First-principles data

- Ti2VPtN (P4/mmm), -0.5% (110) biaxial strain: vdW-DF-C09 N(E) within ~0.2 eV of E_F 0.680 states/eV per atom, E_strained − E_unstrained 0.864 meV atom⁻¹, mean in-plane stress σ_∥ (positive = tensile) -2.244 GPa
- FePt6Ni (P4/mmm), +2% (001) biaxial strain: r2SCAN N(E) within ~0.2 eV of E_F 1.119 states/eV per atom, spin polarization around the Fermi energy -9.58 %, maximum local spin moment 0.769 Bohr magnetons
- TlPtPO6 (P312), lattice parameters set to TlPtAsO6 values: vdW-DF2 N(E) within ~0.2 eV of E_F 0.188 states/eV per atom
- Co2NiAl4 (R-3m): optPBE-vdW N(E) within ~0.2 eV of E_F 0.436 states/eV per atom
- CoAl5 (P-62m): WC N(E) within ~0.2 eV of E_F 0.675 states/eV per atom
- WPd3Rh5 (Imm2): r2SCAN N(E) within ~0.2 eV of E_F 0.947 states/eV per atom
- SrAuAs (P-6m2), +2.4% (0001) biaxial strain: r2SCAN+SOC N(E) within ~0.2 eV of E_F 0.138 states/eV per atom
- Mg4Sc2N (I4/mmm): TM N(E) within ~0.2 eV of E_F 0.992 states/eV per atom